First-principles data

Within r2SCAN meta-GGA, monoclinic V6CP2 (C2/m) is found to have a PDOS(E_F) of vanadium 3d orbitals per eV per atom of V of 0.72, a PDOS(E_F) of carbon 2p orbitals per eV per atom of C of 0.053 and a PDOS(E_F) of phosphorus 3p orbitals per eV per atom of P of 0.054.
orthorhombic LiRh3Sn5 (Pbcm) was studied in r2SCAN meta-GGA, where its PDOS(E_F) of rhodium 4d orbitals per eV per atom of Rh equals 0.33, its PDOS(E_F) of tin 5s orbitals per eV per atom of Sn equals 0.038 and its PDOS(E_F) of tin 5p orbitals per eV per atom of Sn equals 0.24.
tetragonal NbZnAl2 (P4/mmm) was studied in r2SCAN meta-GGA, where its PDOS(E_F) of niobium 4d orbitals per eV per atom of Nb equals 0.80, its PDOS(E_F) of zinc 3d orbitals per eV per atom of Zn equals 0.013 and its PDOS(E_F) of aluminum 3p orbitals per eV per atom of Al equals 0.20.
Within r2SCAN meta-GGA, tetragonal La2Pd3Ga4Ge (P-4m2) is found to have a PDOS(E_F) of lanthanum 5d orbitals per eV per atom of La of 0.88, a PDOS(E_F) of lanthanum 4f orbitals per eV per atom of La of 0.092, a PDOS(E_F) of palladium 4d orbitals per eV per atom of Pd of 0.22, a PDOS(E_F) of gallium 4s orbitals per eV per atom of Ga of 0.060, a PDOS(E_F) of gallium 4p orbitals per eV per atom of Ga of 0.51 and a PDOS(E_F) of germanium 4s orbitals per eV per atom of Ge of 0.054.
Y3Cu4Ge2Si2 (Immm) was studied in r2SCAN meta-GGA, where its PDOS(E_F) of yttrium 4d orbitals per eV per atom of Y equals 0.29, its PDOS(E_F) of copper 3d orbitals per eV per atom of Cu equals 0.080, its PDOS(E_F) of germanium 4s orbitals per eV per atom of Ge equals 0.004, its PDOS(E_F) of germanium 4p orbitals per eV per atom of Ge equals 0.087 and its PDOS(E_F) of silicon 3p orbitals per eV per atom of Si equals 0.23.
Within r2SCAN meta-GGA, monoclinic Pd8InAl2 (C2/m) is found to have a PDOS(E_F) of palladium 4d orbitals per eV per atom of Pd of 0.26, a PDOS(E_F) of indium 5s orbitals per eV per atom of In of 0.081, a PDOS(E_F) of indium 5p orbitals per eV per atom of In of 0.34 and a PDOS(E_F) of aluminum 3p orbitals per eV per atom of Al of 0.31.
hexagonal Y3IrPt2Zn3 (P-62m) was studied in r2SCAN meta-GGA, where its PDOS(E_F) of yttrium 4d orbitals per eV per atom of Y equals 0.81, its PDOS(E_F) of iridium 5d orbitals per eV per atom of Ir equals 0.34, its PDOS(E_F) of platinum 5d orbitals per eV per atom of Pt equals 0.14 and its PDOS(E_F) of zinc 3d orbitals per eV per atom of Zn equals 0.007.
Within r2SCAN meta-GGA, tetragonal Zr2TaAl2 (P4/mbm) is found to have a PDOS(E_F) of zirconium 4d orbitals per eV per atom of Zr of 0.84, a PDOS(E_F) of tantalum 5d orbitals per eV per atom of Ta of 1.40 and a PDOS(E_F) of aluminum 3p orbitals per eV per atom of Al of 0.15.